Calculated properties

- ferroelectric o-phase (Pca21) ZrO2 (001) layer between two grounded Ru (0001) contacts, hcp ruthenium constrained to the film's in-plane cell, film 8 cationic layers thick, one domain, sharp interfaces, polarization defined against the cubic fluorite parent: RPBE on r²SCAN+rVV10 geometries (remark: the same calculation in r2SCAN+rVV10 missed its lab check; the electrode is strained by up to 5.5%; includes any change in the interface's bonding) change in the electron barrier on polarization switching (pointing away from the electrode minus toward it) -0.45 eV
- reaction Pt(MeCp)(CH3)3* + H* → Pt(MeCp)(CH3)2* + CH4* on Pt(111): harmonic transition-state theory on r²SCAN+rVV10//rev-vdW-DF2 (remark: the same calculation in rev-vdW-DF2 missed its lab check on barriers) log10 of the forward rate constant in s⁻¹ (200 °C, per site at unit coverages) 0.0, log10 of the forward rate constant in s⁻¹ (300 °C, per site at unit coverages) 2.4, log10 of the forward rate constant in s⁻¹ (400 °C, per site at unit coverages) 4.1
- attack by the O atom of aqueous NH2OH on MoO3 (modeled by the MoO2(OH)-OMoO2OH cluster) with rupture of the Mo–O bond, extra explicit waters: 3, etchant: 1 M, path: new group binds to the metal first: PBE0-D3(BJ)/SMD//B3LYP-D4 (remark: this method missed its lab check; the change with temperature is unreliable; the metal has fewer neighbors than in many solids, so may react far more easily than its film; the metal may hold too few waters; ωB97M-V's barriers on metals are below measured ones; forms with a further bridge, which can be much lower, were left out) log10 of the Eyring rate per bond in s⁻¹ (80 °C, 1 mol/L of etchant) 7.8
- cleavage of the Si-C bond in SiF3-CH2Cl by aqueous OH⁻, a cluster model for as-deposited and plasma-treated low-k dielectrics, 3 additional explicit water molecules, 1 M etchant, associative mechanism: ωB97M-V/C-PCM//B3LYP-D4 (remark: this method missed its lab check) Gibbs energy of the reactant complex relative to the separated reactants (25 °C) 39.5 kJ/mol, Gibbs energy of the first intermediate relative to the separated reactants (adduct, 25 °C) -75.2 kJ/mol, Gibbs energy of the second transition state relative to the separated reactants (Si-O forms, 25 °C) -50.3 kJ/mol, Gibbs energy of the second intermediate relative to the separated reactants (adduct, 25 °C) -54.5 kJ/mol, Gibbs energy of the third transition state relative to the separated reactants (Si-C breaks and H transfer, 25 °C) 44.4 kJ/mol, Gibbs energy of the product complex relative to the separated reactants (25 °C) -181.6 kJ/mol
- amorphous In-Ga oxide (In:Ga = 1:2), O atom (bonded to 3 Ga; 3.99 Å from the defect) at an O vacancy (charge +2; the missing O was bonded to 3 Ga; nearest metals Ga at 1.9 Å, Ga at 2.1 Å, Ga at 2.4 Å, Ga at 3.1 Å and In at 3.3 Å): r²SCAN (remark: not checked against measurements; a learned potential made the glass; without the cell's charged background, about 0.2 eV higher per unit of positive charge; with the core hole its sign may differ) initial-state O 1s binding-energy shift (relative to its element's mean in the defect-free film) -0.10 eV, initial-state O 1s binding-energy shift (relative to the same atom without the defect) -0.11 eV
- hafnon (hafnium silicate), Zn-on-Hf substitution (Zn_Hf), total magnetic moment 1 μB for q = -1 and 0 μB for q = -2: r²SCAN (remark: one charge is never the lowest (negative U); less sure for a partly filled level; such energies were too low in their lab check) vertical emission energy if radiative (electron capture at charge -1) 4.94 eV, vertical photoionization energy (hole release from charge -1) 1.06 eV
- shorted thin-film capacitor of wurtzite-structured ZnO(0001) with Ti-terminated TiC(111) as top and bottom electrodes, 8 cation planes thick, rock-salt TiC strained to fit the film, single domain, planes counted from the interface that the polarization points away from: r²SCAN+rVV10 (remark: not checked against measurements; the electrode is strained by up to 5.7%; an interface reacted) out-of-plane polar cation-anion offset in cation plane 1 0.73 Å, out-of-plane polar cation-anion offset in cation plane 2 0.70 Å, out-of-plane polar cation-anion offset in cation plane 3 0.68 Å, out-of-plane polar cation-anion offset in cation plane 4 0.66 Å, out-of-plane polar cation-anion offset in cation plane 5 0.66 Å, out-of-plane polar cation-anion offset in cation plane 6 0.66 Å
- AlN(10-10) carrying 8.6 × 10¹⁴ HCl cm⁻² on a termination of one NH2 per top Al and one H per top N, 0.93 nm² supercell: r²SCAN+rVV10 (remark: a rebuilt layer, which a real surface needn't reach) number of broken back bonds in the cell 6
- Al(N(CH3)2)3Cl adsorbed at the Al termination of D0₂₃ ZrAl3(110): optB88-vdW//rev-vdW-DF2 (remark: the same calculation in rev-vdW-DF2 missed its lab check) formation energy (against Al(s), CH4(g), NH3(g), HCl(g) and H2(g)) 0.13 eV
- hydroxylated monoclinic HfO2(-111) slab carrying 2.3 terminal OH groups, 2.3 bridging OH groups and 2.3 H2O molecules per square nanometer of surface, C atom (in C9H21O3Ti; bonded to H, O and 2 C; one of 3 alike) of the adsorbed product of the step O-H* + Ti(OiPr)4 → O-Ti(OiPr)3* + iPrOH, surface concentration Γ = 0.76 nm⁻²: r²SCAN on r²SCAN+rVV10 geometries (remark: the product may have lower forms) Bader charge of C (ground state) 0.53 e, Bader charge of C (with the core hole, counting its charge) -0.54 e, adsorbate's gain of Bader electrons with the core hole (which overstates the charge transfer) 0.15, range of the initial-state C 1s shifts over the like atoms (highest less lowest) 0.31 eV
- amorphous indium gallium zinc oxide with an atomic ratio of In:Ga:Zn = 3:2:1, O atom (bonded to 1 In and 2 Ga; 2.70 Å from the defect) at an O vacancy holding two H (charge +2; as one H on metal and a hydroxyl; the missing O was bonded to 2 In and 2 Ga; nearest metals Ga at 1.7 Å, In at 2.3 Å, In at 2.4 Å, Ga at 2.6 Å and In at 3.5 Å): LAK on r²SCAN geometries (remark: such values missed their lab check; a learned potential made the glass) quadrupole coupling C_Q of ¹⁷O 3.85 MHz
- Si–O bond-breaking reaction of HF with the tin silicate cluster Si(OH)3-OSn(OH)3 in water, 3 additional explicit water molecules, 1 M etchant, associative mechanism: ωB97M-V/C-PCM//B3LYP-D4 (remark: this method missed its lab check; includes the metal's uptake of water; the metal may hold too few waters; forms with a further bridge, which can be much lower, were left out) Gibbs energy of the first transition state relative to the separated reactants (Si-F forms, 25 °C) -14.5 kJ/mol, Gibbs energy of the first intermediate relative to the separated reactants (adduct, 25 °C) -21.3 kJ/mol, Gibbs energy of the second transition state relative to the separated reactants (2 H transfers, 25 °C) -1.7 kJ/mol, Gibbs energy of the second intermediate relative to the separated reactants (adduct, 25 °C) -45.3 kJ/mol, Gibbs energy of the third transition state relative to the separated reactants (Si-O breaks, 25 °C) -25.9 kJ/mol
- ScAl7N8 (space group Cm), interstitial Pd, an ordered alloy: r²SCAN distance from the Pd atom to its nearest neighbour, N (charge +4) 1.99 Å, distance from the Pd atom to its nearest neighbour, N (charge +3) 2.07 Å, distance from the Pd atom to its nearest neighbour, N (charge +2) 2.12 Å, distance from the Pd atom to its nearest neighbour, N (charge +1) 2.00 Å, distance from the Pd atom to its nearest neighbour, N (charge 0) 1.99 Å, distance from the Pd atom to its nearest neighbour, N (charge -1) 2.07 Å
- rutile tin dioxide, Ga-on-Sn substitution neighboring an interstitial H atom (Ga_Sn–H_i), q = +1, S = 1/2, approximately C1 symmetry: HSE06 net spin on all the Ga atoms -0.01 electrons, net spin on all the H atoms 0.00 electrons, net spin on all the O atoms 1.02 electrons, net spin on all the Sn atoms -0.01 electrons
- substrate-free Hf0.5Zr0.5O2 film with a thickness of 2 cation layers, cut parallel to the (111) plane of the polar Pca21 crystal, c as the polar axis, Hf layers alternating with Zr layers, 45 Å² surface cell with 4 H2O added to each side and 1 H⁺ removed from the positive side and placed on the negative side: LDA on r²SCAN+rVV10 geometries (remark: not checked against measurements; some molecules are loosely bound and turn easily; sensitive to the arrangement of H) vacuum level at the polarization's positive face minus that at its negative face 0.74 eV
- β-Ga2O3 (space group C2/m), Ca on Ga's site next to Li on Ga's site, charge -2, spin 1/2, on the Ga site with 4 O at a mean 1.84 Å and the Ga site with 6 O at a mean 2.00 Å, about C1 symmetry, nucleus: O with 3 Ga at 1.84 to 1.96 Å, 2.76 Å from the atom with the most spin: HSE06 net p spin on the atom (in its PAW sphere) 0.015 electrons
- alpha-alumina, C-on-Al substitution neighboring a La-on-Al substitution (C_Al–La_Al), charge +2, spin 1/2, about C1 symmetry, nucleus: Al with 6 O at 1.80 to 1.98 Å, 1.85 Å from the atom with the most spin: HSE06 quadrupole coupling eQVzz/h of ²⁷Al -6.84 MHz, field-gradient asymmetry η 0.39, net spin on the atom (in its Voronoi cell) -0.006 electrons, net s spin on the atom (in its PAW sphere) -0.003 electrons, net p spin on the atom (in its PAW sphere) -0.004 electrons
- molybdenum (space group Im-3m, No. 229), freestanding 0.46-nm-thick (111)-oriented thin film, 5-layer slab at 300 K, current in the [10-1] direction: r²SCAN (remark: not checked against measurements; very sensitive to the Fermi level) ballistic conductance per width 1.35 G₀/nm, ballistic conductance per cross-sectional area 0.230 ×10¹⁵ S/m², ratio to the bulk's ballistic conductance per area 0.200, ratio to the bulk's conductivity (at the same constant relaxation time) 0.0541
- ordered AlSb0.125As0.875 (space group F-43m, No. 216), Zr-on-Al substitution (Zr_Al), ordered alloy, 16e site, 4 As neighbours at a mean 2.48 Å: r²SCAN distance from the Zr atom to its nearest neighbour, As (charge +1) 2.62 Å, displacement of the Zr atom from the lattice site (charge +1) 0.07 Å, distance from the Zr atom to its nearest neighbour, As (charge 0) 2.63 Å, displacement of the Zr atom from the lattice site (charge 0) 0.04 Å
- 4H-SiC (space group P63mc), O on C's site next to interstitial H, on the quasi-cubic site of C, net spin 1 μB at charge 0 and 0 μB at charge -1, in a metastable form at charge 0: DD-r²SCAN (remark: such values missed their lab check) relaxation energy (charge 0, from the geometry of charge -1) 1.58 eV
- amorphous In-Zn oxide (In:Zn = 1:1), O atom (bonded to 2 In and 2 Zn; 3.16 Å from the defect) at interstitial H (charge -1; as a hydroxyl; nearest metals In at 2.2 Å, Zn at 2.3 Å, Zn at 2.3 Å, Zn at 2.5 Å and Zn at 2.8 Å): r²SCAN (remark: such values missed their lab check; a learned potential made the glass; it may ionize in a larger cell; metals trap two of the electrons, and in HSE06 such forms are almost never as stable as charge +1) quadrupole coupling C_Q of ¹⁷O -2.25 MHz, field-gradient asymmetry η 0.32
- gas-phase dissociative ionization e⁻ + Al(MeCp)Me2 → Al(MeCp)Me⁺ + CH3 + 2 e⁻: CCSD(T)//ωB97X-D3(BJ) (remark: not checked against measurements) thermochemical threshold energy at 0 K 8.26 eV
- p(2×2)-reconstructed Si(100) (initially bare, buckled dimers) after an uptake of 13.5 F atoms nm⁻², one impact of a neutral 50 eV Ar atom, θ = 0°, impact point 0.1 Å from the uppermost Si atom, impact parameters 1.30 Å and 1.50 Å to two F atoms at +0.8 Å and +0.6 Å relative to the top, Ts = 0 K: r²SCAN molecular dynamics (remark: the slab is thin for this impact; one trajectory, not a mean) kinetic energy of the atoms that stay (at the run's end, after 422 fs) 9.68 eV, gain in potential energy (at the run's end, after 422 fs) 14.11 eV, energy carried off by the damping that stands for the surrounding solid (at the run's end, after 422 fs) 24.37 eV
- H transport along the coincidence interface of Mo(110) with TaN(0001) of WC type, Ta-terminated, 15:14 surface unit cells, twist angle 0.4°, in-plane strain in TaN of 1.4% and -0.7%: PBEsol (remark: the same calculation in r2SCAN missed its lab check; an idealized interface) migration barrier of the interstitial H (along [-111]) 0.76 eV, migration barrier of the interstitial H (along [1-12]) 0.76 eV